Simulation summary

When polar orthorhombic (Pca21) Hf₀.₅Zr₀.₅O₂ with Sb on 6.25% of the cation sites and compensating vacancies on 1.56% of the O sites (fully relaxed, single Hf₁₅Zr₁₅Sb₂O₆₃ SQS) is calculated with r2SCAN meta-GGA (remark: not checked against measurements), the a lattice parameter is 5.295 Å, the unit-cell parameter b is 5.060 Å and the c-axis length is 5.095 Å.
When a C atom (bonded to 3 H and N; one of 8 alike) of intact adsorbed Hf(NMe2)4 on clean CoSi₂(111) surface with Si–Co–Si trilayer termination (at a coverage of 0.91/nm²) is calculated with r2SCAN ΔSCF on r2SCAN+rVV10 geometries (remark: its lab check passed, but had no case like this), the C 1s core-level binding energy (CLBE, Fermi-level reference, aligned to one measured peak) is 285.42 eV.
We ran B2GP-PLYP-D3(BJ)//ωB97X-D3(BJ) on the gas-phase dissociative ionization e⁻ + EtC≡CEt → CH3CHCCCH2CH3⁺ + H + 2 e⁻ (parent molecule: 3-hexyne) (remark: this method's mean absolute error is over its lab check's limit) and found that its thermodynamic threshold (T = 0 K) is 10.73 eV.
When tungsten diffusion via vacancies in Nb₄N₃ in #139 (occupying the Nb lattice site, associated with a missing Nb atom) is calculated with PBEsol on r2SCAN geometries (remark: not checked against measurements), the vacancy–solute binding energy, positive for attraction is 0.12 eV.